Simulation summary

A vanadium atom occupying a Ni lattice site in intermetallic Ni$_{2}$Al$_{3}$ (space group P-3m1) was studied in RPBE on r2SCAN geometries (remark: not checked against measurements), where its dissolution energy of V with elemental bulk V and Ni as reference states equals 2.66 eV. One Kr atom in amorphous Ta2O5 (at one cell's lowest site, centred 2.58 Å from the nearest atom of the undisturbed glass, closest contact Kr to O 2.81 Å) was studied in r2SCAN+rVV10 (remark: not checked against measurements; a learned potential made the glass), where its binding energy of the dissolved species in the host (free gas as zero, negative if bound) equals 0.46 eV and its change in zero-point energy on dissolution equals 0.02 eV. an Ca atom dissolved interstitially in amorphous Ga$_{2}$O$_{3}$ (charge +2, Fermi level at mid-gap, mean over cells' lowest sites) was studied in r2SCAN+rVV10 on r2SCAN geometries (remark: not checked against measurements; a learned potential made the glass), where its solution energy relative to bulk Ca equals -6.10 eV and its dissolution energy with respect to a free Ca atom equals -8.34 eV. Within DFT (r2SCAN), an La atom dissolved interstitially in amorphous CaMgSi$_{2}$O$_{6}$ (charge +1, Fermi level at mid-gap, mean over cells' lowest sites) (remark: not checked against measurements; a learned potential made the glass) is found to have a solution energy relative to bulk La of -2.72 eV and a dissolution energy with respect to a free La atom of -6.65 eV. Within PBEsol on r2SCAN geometries, a Be atom occupying a Si lattice site (BeSi) in nickel disilicide (space group Fm-3m) (remark: not checked against measurements) is found to have a dissolution energy of Be with elemental bulk Be and Si as reference states of -0.42 eV. A Ca atom occupying a Ru lattice site (CaRu) in intermetallic RuTi (space group Pm-3m) was studied in optB86b-vdW on r2SCAN geometries (remark: not checked against measurements; may not be converged with the cell's size), where its dissolution energy of Ca with elemental bulk Ca and Ru as reference states equals 4.41 eV. Within PBEsol on rescaled r2SCAN geometries, the C interstitial (C$_\text{i}$) in tantalum nitride Ta$_{4}$N$_{5}$ (space group I4/m) (most stable site, C next to 1 N, host N displaced off the lattice sites, C taken from diamond) (remark: not checked against measurements) is found to have a dissolution energy neglecting zero-point vibrations of 3.41 eV. Within optB86b-vdW on r2SCAN geometries, a Ca atom occupying a Si lattice site (CaSi) in titanium silicocarbide (space group P6$_{3}$/mmc) (remark: not checked against measurements) is found to have a dissolution energy of Ca with elemental bulk Ca and Si as reference states of 2.66 eV. an extra Co atom in amorphous Al3O3N (charge +3, Fermi level at mid-gap, mean over cells' lowest sites) was studied in HSE06 on r2SCAN geometries (remark: not checked against measurements; a learned potential made the glass), where its dissolution energy with respect to a free Co atom equals -0.62 eV. One N2 molecule in a-MgAl$_{2}$O$_{4}$ (at one cell's lowest site, centred 1.59 Å from the nearest atom of the undisturbed glass, closest contact N to Mg 2.27 Å) was studied in r2SCAN on r2SCAN+rVV10 geometries (remark: not checked against measurements; a learned potential made the glass; bonds of the glass change), where its binding energy of the dissolved species in the host (free gas as zero, negative if bound) equals 1.25 eV. F at a vacancy trap on the N sublattice of titanium aluminum nitride Ti$_{2}$AlN (space group P6$_{3}$/mmc) (F next to 6 Ti, including the vacancy's formation, F taken from F2 gas, removed N referred to the pure element) was studied in DFT (r2SCAN) (remark: not checked against measurements), where its dissolution energy neglecting zero-point vibrations equals 1.19 eV and its zero-point-corrected energy of solution ΔE$_{sol}$ equals 1.22 eV. Within PBEsol on r2SCAN geometries, a Pd atom occupying a Si lattice site (PdSi) in iridium monosilicide (space group Pnma) (rich limits set by the pure elements or spontaneous vacancies, ignoring other compounds) (remark: not checked against measurements) is found to have a defect formation energy of dissolved Pd, Ir-rich chemical potentials, bulk Pd reference of 1.55 eV and a defect formation energy of dissolved Pd, Si-rich chemical potentials, bulk Pd reference of 3.01 eV. Within optB86b-vdW on r2SCAN geometries, a Hf atom occupying a Ti lattice site (HfTi) in C1 N1 Ti2 (space group I4$_{1}$/amd) (an ordered alloy) (remark: not checked against measurements) is found to have a dissolution energy of Hf with elemental bulk Hf and Ti as reference states of 0.32 eV. an Co atom dissolved interstitially in amorphous Y$_{2}$O$_{3}$ (charge +1, Fermi level at mid-gap, mean over cells' lowest sites) was studied in DFT (r2SCAN) (remark: not checked against measurements; a learned potential made the glass; the glass settled further in some cells), where its solution energy relative to bulk Co equals 0.71 eV and its dissolution energy with respect to a free Co atom equals -3.92 eV. Within DD-PBE0 on r2SCAN geometries, an Ti atom dissolved interstitially in amorphous Al$_{3}$O$_{3}$N (charge +1, Fermi level at mid-gap, mean over cells' lowest sites) (remark: not checked against measurements; a learned potential made the glass) is found to have a dissolution energy with respect to a free Ti atom of -3.90 eV. One boron atom captured by a single vacancy in gold (space group Fm-3m) (B next to 5 Au, including the vacancy's formation, B taken from α-rhombohedral B) was studied in RPBE on rescaled r2SCAN geometries (remark: not checked against measurements), where its dissolution energy neglecting zero-point vibrations equals 1.92 eV. Within PBEsol on rescaled r2SCAN geometries, the Ar interstitial (Ar$_\text{i}$) in trimolybdenum silicide (space group Pm-3n) (most stable site, Ar next to 3 Mo and 2 Si, Ar taken from Ar gas) (remark: not checked against measurements; the small cell strains the interstitial, raising its energy) is found to have a dissolution energy neglecting zero-point vibrations of 13.05 eV and a zero-point-corrected dissolution energy (zero-point term from r²SCAN) of 13.11 eV. Within optB86b-vdW on r2SCAN geometries, a Zn atom occupying an Al lattice site (ZnAl) in intermetallic OsAl (space group Pm-3m) (rich limits set by the pure elements or spontaneous vacancies, ignoring other compounds) (remark: not checked against measurements) is found to have a defect formation energy of dissolved Zn, Os-rich chemical potentials, bulk Zn reference of 0.95 eV and a defect formation energy of dissolved Zn, Al-rich chemical potentials, bulk Zn reference of 1.69 eV. an extra Rh atom in amorphous HfAl2O5 (charge 0, mean over cells' lowest sites) was studied in DD-PBE0 on r2SCAN geometries (remark: not checked against measurements; a learned potential made the glass; the glass settled further in some cells), where its dissolution energy with respect to a free Rh atom equals -1.91 eV. an excess Ag atom dissolved in P-doped SiO2 glass with P:Si of 1:8 (charge +2, Fermi level at mid-gap, mean over cells' lowest sites) was studied in r2SCAN+rVV10 on r2SCAN geometries (remark: not checked against measurements; the glass is a bond-switching model; charge or spin leaves the guest in some cells), where its solution energy relative to bulk Ag equals 4.93 eV and its dissolution energy with respect to a free Ag atom equals 1.76 eV. Within PBEsol on r2SCAN geometries, Os on N's site in Ta2N (space group P-31m) (the lowest of the inequivalent sites) (remark: not checked against measurements) is found to have a defect formation energy of dissolved Os, chemical potentials set by bulk Os and N$_{2}$ of 8.36 eV. Within DFT (r2SCAN), a Ge atom occupying a C lattice site (GeC) in titanium monocarbide (space group Fm-3m) (rich limits set by the pure elements or spontaneous vacancies, ignoring other compounds) (remark: not checked against measurements) is found to have a defect formation energy of dissolved Ge, Ti-rich chemical potentials, bulk Ge reference of 2.96 eV and a defect formation energy of dissolved Ge, C-rich chemical potentials, bulk Ge reference of 3.76 eV. The Pt interstitial (Pt$_\text{i}$) in trinickel silicide (space group Pm-3m) was studied in PBEsol on r2SCAN geometries (remark: not checked against measurements; it pushes an atom of Ni off its site), where its solution energy of Pt relative to bulk Pt equals 3.66 eV. Within optB86b-vdW on r2SCAN geometries, the Sn interstitial (Sn$_\text{i}$) in iridium dioxide (space group P4$_{2}$/mnm) (remark: not checked against measurements; it pushes an atom of Ir off its site) is found to have a solution energy of Sn relative to bulk Sn of 4.42 eV. A Ru atom occupying a Ta lattice site (RuTa) in tantalum mononitride (space group P-62m) (the lowest of the inequivalent sites, rich limits set by the pure elements or spontaneous vacancies, ignoring other compounds) was studied in DFT (r2SCAN) (remark: not checked against measurements; may not be converged with the cell's size), where its defect formation energy of dissolved Ru, Ta-rich chemical potentials, bulk Ru reference equals 3.31 eV and its defect formation energy of dissolved Ru, N-rich chemical potentials, bulk Ru reference equals 0.61 eV. Interstitial I in Al (space group Fm-3m) (most stable site, I takes a site of Al and pushes that atom out, I next to 13 Al, host Al displaced off the lattice sites, I taken from I2 gas) was studied in RPBE on rescaled r2SCAN geometries (remark: not checked against measurements; the small cell strains the interstitial, raising its energy), where its dissolution energy neglecting zero-point vibrations equals 5.83 eV and its zero-point-corrected dissolution energy (zero-point term from r²SCAN) equals 5.84 eV. Within PBEsol on r2SCAN geometries, Sn on C's site in ZrC (space group Fm-3m) (remark: not checked against measurements) is found to have a dissolution energy of Sn with bulk Sn and diamond as reference states of 5.47 eV. Within optB86b-vdW on r2SCAN geometries, a Be atom occupying an Al lattice site (BeAl) in intermetallic Ru$_{2}$Al$_{3}$ (space group I4/mmm) (the lowest of the inequivalent sites) (remark: not checked against measurements) is found to have a dissolution energy of Be with elemental bulk Be and Al as reference states of 0.83 eV. Within RPBE on rescaled r2SCAN geometries, interstitial Cl in WC (space group P-6m2) (most stable site, Cl taken from Cl2 gas) (remark: not checked against measurements; the small cell strains the interstitial, raising its energy) is found to have a dissolution energy neglecting zero-point vibrations of 8.77 eV and a zero-point-corrected dissolution energy (zero-point term from r²SCAN) of 8.83 eV. Within RPBE on r2SCAN geometries, the Mg interstitial (Mg$_\text{i}$) in divanadium nitride (space group P-31m) (remark: not checked against measurements; it pushes an atom of V off its site) is found to have a solution energy of Mg relative to bulk Mg of 6.58 eV. an Pt atom dissolved interstitially in amorphous Al$_{2}$O$_{3}$ (charge +3, Fermi level at mid-gap, mean over cells' lowest sites) was studied in PBEsol on r2SCAN geometries (remark: not checked against measurements; a learned potential made the glass), where its solution energy relative to bulk Pt equals 5.88 eV and its dissolution energy with respect to a free Pt atom equals -0.54 eV. He trapped at a vacancy of Si in RhSi (space group Pnma) (He next to 4 Rh, including the vacancy's formation, He taken from He gas, removed Si referred to the pure element) was studied in PBEsol on rescaled r2SCAN geometries (remark: not checked against measurements), where its dissolution energy neglecting zero-point vibrations equals 4.62 eV and its zero-point-corrected dissolution energy (zero-point term from r²SCAN) equals 4.69 eV.